DFT results

DFT-HSE06 predicts that ordered CdS$_{0.5}$Se$_{0.5}$ (Pmmn) (remark: doubtful: it includes the strain energy of another functional's geometry) has an E$_{form}$ of -0.60 eV per atom.

DFT (LDA) gives Rb2ReBr6 (Fm-3m) (remark: not the ground state; doubtful: it includes the strain energy of another functional's geometry) an E$_{form}$ of -1.24 eV per atom.

DFT-HSE06 gives the (11-20) surface of Sc$_{2}$YN (R-3m) (thickness t = 8.1 Å) a density of states within about 0.2 eV of the Fermi energy of 0.696 states/eV per atom.

DD-RSH-CAM gives niobium incorporated on the titanium sublattice in Ta$_{2}$TiMgO$_{8}$ (C2) (1/4 substitution) a theoretical widest band gap in the vicinity of the Fermi level of 3.087 eV, a theoretical E$_{LUMO}$ − E$_{HOMO}$ of 2.463 eV and a net spin magnetisation per cell of 1 Bohr magnetons.

revPBE0 gives stannite Cu2CdSiTe4 (I-42m) a theoretical widest band gap in the vicinity of the Fermi level of 1.964 eV and a theoretical E$_{LUMO}$ − E$_{HOMO}$ of 1.964 eV.

DFT-r2SCAN gives GaCuNiLa (R3m) an a of 4.220 Å and a c-axis length of 14.71 Å.

DFT-HSE06 gives the (110) surface of GaFeMn$_{2}$ (F-43m) (thickness t = 4.0 Å) a magnetization M of 2.70 μ_B/atom.

DSH gives SrBaSO (I-4m2) a theoretical band gap of 4.03 eV.

r2SCAN+D3(BJ) predicts that chalcopyrite cadmium silicon diphosphide has an E$_{form}$ of -0.28 eV per atom. As measured, it has a formation enthalpy of -108.8 kJ/mol.

DFT-r2SCAN predicts that the (110) surface of In$_{3}$PtY$_{4}$ (P4/mmm) (thickness t = 7.5 Å) has a γ$_{surf}$ of 0.97 J/m².

HISS predicts that As substituting for Ru in B2 RuAl (Pm-3m) (1 in 16) has a density of states within about 0.4 eV of the Fermi energy of 0.307 states/eV per atom.

DFT-r2SCAN gives a neutral vacancy on the vanadium sublattice in AlV$_{2}$N (P6$_{3}$/mmc) (32 atoms per supercell) a mean radial displacement of the defect's first coordination shell (positive outward) of -0.018 Å and a maximum change in position of a host atom of 0.079 Å.

DFT-HSE06 gives the (110) surface of chalcopyrite CuBSe$_{2}$ (thickness t = 3.7 Å) a theoretical band gap of 2.94 eV.

DFT-r2SCAN gives the (001) surface of PdZrGe (Pnma) (thickness t = 15.4 Å) a γ$_{surf}$ of 2.24 J/m².

DFT-HSE06 predicts that calcium incorporated on the yttrium sublattice in Ga$_{2}$PdY$_{3}$Mg$_{3}$ (P31m) (1/9 substitution) has a density of states within about 0.4 eV of the Fermi energy of 0.601 states/eV per atom.

DFT-PBEsol gives Mg2CoRhSi (Pmc21) a mean atomic volume of 14.9 Å³/atom.